MgHg4S5 [I-4m2], holes | HSE06+SOC | maximum power factor divided by relaxation time at 300 K 9.0 ×10¹⁰ W/(m K² s) | maximum power factor divided by relaxation time at 600 K 20 ×10¹⁰ W/(m K² s) | maximum power factor divided by relaxation time at 900 K 35 ×10¹⁰ W/(m K² s)
kalicinite (KHCO3), hole carriers | r2SCAN+SOC (remark: The holes are so heavy that they may hop rather than move in bands, which the calculation assumes) | maximum power factor divided by relaxation time at 300 K 9.4 ×10¹⁰ W/(m K² s)
triclinic ordered GeSe0.25S0.75 [P-1, no. 2], hole carriers | r2SCAN+SOC (remark: The undoped crystal's own electrons and holes change the coefficient by 10 μV/K or more up to 10¹⁸ per cm³ at 900 K, and the second set's often at heavier doping and lower temperature too. Those values hang on the gap, and on giving electrons and holes the same relaxation time. r2SCAN usually makes a gap too narrow. HSE06 gives these bands a gap of 1.60 eV) | maximum power factor divided by relaxation time at 900 K 52 ×10¹⁰ W/(m K² s)
tetragonal Cu2 La1 O2 Se2 Y1 [P4mm, no. 99], electron carriers | HSE06+SOC | peak τ-scaled power factor σS²/τ at 900 K under the constraint abs(S) ≥ 100 μV K⁻¹ 37 ×10¹⁰ W/(m K² s)